DFT results

Li2FeRh3O8 in R-3m, #166 was studied in r²SCAN+U, where its ΔHf equals -1.4 eV/atom. EuCuO2 in R-3m was studied in r²SCAN+U, where its small-sphere absorption in water over the 400–700 nm range equals 2.5 μm²/μm³ and its small-sphere absorption in water over the 700–1350 nm range equals 6.0 μm²/μm³. NaLa(SeO3)2 in P21/c, #14 was studied in r2SCAN meta-GGA, where its C11 equals 97.6 GPa, its C12 equals 25.9 GPa, its C13 equals 39.4 GPa, its C22 equals 107 GPa, its C23 equals 34.0 GPa and its C33 equals 92.4 GPa. H2ICl2 in C2/c, #15 was studied in r²SCAN+rVV10, where its mean atomic volume equals 26 Å³/atom. Ta4PtSi in P4/mcc, #124 was studied in r2SCAN meta-GGA, where its bare conduction-electron plasma energy Ep equals 2.72 eV, its unscreened plasma energy (minimum over polarisation directions) equals 2.48 eV, its ħω of the lowest plasmon equals 18.43 eV, its solar absorptance of an opaque sample equals 43 %, its daylight transmittance of a 10 nm film equals 17 % and its width of the hyperbolic region equals 0.00 eV. Within HSE06 hybrid DFT, Pt2NiGe in I4/mcm, #140 is found to have a largest absolute integrated magnetization in any Ni atomic sphere of 0.90 μB. Cu6Au5Si in Immm, #71 was studied in r2SCAN meta-GGA, where its reflectivity at 450 nm equals 56 %, its reflectivity at 550 nm equals 64 %, its reflectivity at 633 nm equals 74 % and its reflectivity at 650 nm equals 76 %. Within r²SCAN+U shifted to the HSE06 gap, K2VH2F8 in P21/c, #14 is found to have a lowest photon energy with direct absorption coefficient α_dir ≥ 1 μm⁻¹ of 6.23 eV, a calculated absorption onset relative to the band gap of 2.78 eV, a lowest photon energy with direct absorption coefficient α_dir ≥ 10 μm⁻¹ of 6.45 eV, a coefficient of direct absorption for 589 nm light of 0.00 per μm and a theoretical maximum power conversion efficiency of a 0.5 μm thick solar cell from direct absorption of 0.2 %. Ba2Pd6GeB in R-3m, #166 was studied in r2SCAN meta-GGA, where its C11 equals 125 GPa, its C12 equals 76.9 GPa, its C13 equals 86.7 GPa, its C33 equals 135 GPa, its C44 equals 25.3 GPa and its C14 equals -7.7 GPa. Within r2SCAN meta-GGA, Y3AgIn2 in P4/mmm, #123 is found to have an electric field gradient Vzz at Ag of 3.83 ×10²¹ V/m², a ηQ(Ag) of 0.00, an electric field gradient Vzz at In of -8.72 ×10²¹ V/m², a ηQ(In) of 0.00, an absolute value of eQV_zz/h at the indium nucleus of 163 MHz and an In NQR frequency ν_NQR (highest line) of 27.1 MHz. AgZn2BO4 in I-42m, #121 was studied in r2SCAN meta-GGA, where its ab-plane hole mass equals 1.1 m_e and its m*h,∥c equals 7.4 m_e. Sr2ScGaS5 in Cmc21, #36 was studied in r²SCAN shifted to the HSE06 gap, where its lowest photon energy with direct absorption coefficient α_dir ≥ 1 μm⁻¹ equals 3.18 eV, its calculated absorption onset relative to the band gap equals 0.25 eV, its lowest photon energy with direct absorption coefficient α_dir ≥ 10 μm⁻¹ equals 3.91 eV, its coefficient of direct absorption for 589 nm light equals 0.00 per μm and its theoretical maximum power conversion efficiency of a 0.5 μm thick solar cell from direct absorption equals 2.7 %. Sr2PtN2 in I4/mmm was studied in r2SCAN meta-GGA, where its compression modulus equals 78 GPa. Within r²SCAN+U, CrO in Cccm, #66 is found to have a calculated bandgap of 1.7 eV. Within r²SCAN+rVV10 shifted to the HSE06 gap, CsRbGeOS2 in C2/m is found to have a long-wavelength refractive index of 1.83, an electronic dielectric constant of 3.34, a real part of the complex refractive index at 589 nm of 1.87, a long-wavelength Δn of 0.191, a Δn(589 nm) of 0.220 and an Abbe no. of 26. La3BeTiS7 in P63 was studied in r2SCAN meta-GGA, where its avg. spin mag. moment per Ti (own + induced) equals 0.48 μB. KNaCeSe3 in P21/m, #11 was studied in r²SCAN+rVV10, where its occupied Se 4p band center relative to the valence band maximum equals -1.23 eV. Y3Ru3Zn in Cmcm was studied in r2SCAN meta-GGA, where its Ru–Ru nearest-neighbor distance equals 2.43 angstrom, its shortest Ru–Zn bond length equals 2.60 angstrom and its shortest Y–Ru bond length equals 2.89 angstrom. MgMn2S4 in Imma, #74 was studied in r2SCAN meta-GGA, where its electron mass parallel to the a-axis equals 0.49 m_e, its electron mass parallel to the b-axis equals 0.94 m_e and its electron effective mass me* along the c direction equals 1.9 m_e. Within r2SCAN meta-GGA, YPt2Ag in I4/mmm, #139 is found to have a ΔHf of -0.8 eV/atom. C5H8O3 in C2/c, #15 was studied in r²SCAN+rVV10 shifted to the HSE06 gap, where its long-wavelength refractive index equals 1.57, its electronic dielectric constant equals 2.45, its real part of the complex refractive index at 589 nm equals 1.58, its long-wavelength Δn equals 0.142, its Δn(589 nm) equals 0.148 and its Abbe no. equals 74. Sr2WN3 in P-1, #2 was studied in r2SCAN meta-GGA, where its ∂Eg/∂p equals -11.7 meV/GPa, its calculated band-gap deformation potential dE_g/d ln V equals 1.01 eV, its calculated rate of change of the minimum vertical gap with the natural logarithm of volume equals 1.11 eV and its inverse volume compressibility equals 86.3 GPa. Within r2SCAN meta-GGA, ZrNb2Ge2 in P4/mbm is found to have an elastic shear modulus of 103 GPa, a Young's modulus of 257 GPa, a ν of 0.24, a crystallographic density Dx of 8.01 g/cm³, an inverse volume compressibility of 168 GPa and a universal elastic anisotropy index of 0.04. Rb3Bi2ScS6 in C2/m, #12 was studied in HSE06 hybrid DFT, where its calculated bandgap equals 2.6 eV. CaY3In2 in Pmma, #51 was studied in r2SCAN meta-GGA, where its mean atoms-in-molecules (AIM) basin volume for Ca equals 16.3 Å^3, its mean atoms-in-molecules (AIM) basin volume for Y equals 20.8 Å^3 and its mean atoms-in-molecules (AIM) basin volume for In equals 46.8 Å^3. Within r2SCAN meta-GGA, Ba3SrAg4 in Pm is found to have a 5p orbital population per Ba atom (occupied states) of 6.0, a centroid of the occupied Ba 5p PDOS (EF = 0) of -14.42 eV, a 4d orbital population per Ag atom (occupied states) of 9.9 and a centroid of the occupied Ag 4d PDOS (EF = 0) of -4.95 eV. Within r2SCAN meta-GGA, BaMn2Sn2 in I4/mmm, #139 is found to have a density of states at the Fermi level of 0.14 per eV per atom. SrLa6Te8 in Fm-3m was studied in r²SCAN+rVV10, where its calculated bandgap equals 0.0 eV. SrVSi2O7 in Cmcm was studied in r²SCAN+U, where its largest sphere-integrated spin magnetic moment equals 0.72 μB. Within r2SCAN meta-GGA, Mn2Ni5Si in Pbam, #55 is found to have a mean atomic volume of 11 Å³/atom. Within r2SCAN meta-GGA, Na2LaNpO6 in P21/c, #14 is found to have an energy difference between the first and second conduction bands of 0.00 eV, a hole mass of 4.3 m_e, a valence band DOS mass of 7.4 m_e, a 300 K effective density of valence-band states NV of 5.1e+20 per cm³ and a splitting of the top two valence bands of 0.00 eV. Ba2Rh3Bi5 in Ibam was studied in r²SCAN+rVV10, where its electric field gradient Vzz at Ba equals 0.91 ×10²¹ V/m², its ηQ(Ba) equals 0.24, its absolute value of eQV_zz/h at the barium nucleus equals 5.19 MHz and its Ba NQR frequency ν_NQR (highest line) equals 2.62 MHz.